With optB86b-vdW, we obtain for Ni2SnSb (space group P-6m2) a mean atomic volume of 17 Å³ per atom.

Calculations on Ca4SeTe3 (space group Cmmm) (+3% uniaxial strain along [010]) with PBEsol yield a mean atomic volume of 30 Å³ per atom.

With PBEsol, we obtain for hexagonal Pd2Te (space group P63/mmc) a mean atomic volume of 19 Å³ per atom.

Calculations on trigonal Ge5Si2C (space group P3m1) with HSE06 yield a mean atomic volume of 19 Å³ per atom.